At the r2SCAN level, Mg2O4Tc (Imm2, no. 44) shows a volume per atom of 10.9 Å^3/atom.

According to r²SCAN+rVV10 shifted to the HSE06 gap, ClCuP4Se3 (P2_1/c, no. 14) has a zero-frequency electronic refractive index of 2.56, a high-frequency dielectric constant ε_∞ of 6.56, an index of refraction at 589 nm of 2.77, an optical birefringence (λ → ∞) of 0.240, a birefringence (λ = 589 nm) of 0.311 and a direct optical absorption onset E_onset at 1 μm⁻¹ of 2.56 eV.

At the r2SCAN level, BaMnO6Rh (P312, no. 149) shows a ratio of bulk to shear moduli (K/G) of 2.53, a longitudinal sound velocity of 5.53 km s⁻¹, a speed of sound (transverse waves) of 2.81 km s⁻¹, a Debye sound velocity v_D of 3.15 km s⁻¹, a θ_D of 387 K and a theoretical minimum κ_L of 1.1 W/(m K).

According to r²SCAN+rVV10, Br5GaLi4 (P3m1, no. 156) has a m_e* of 1.50 m₀.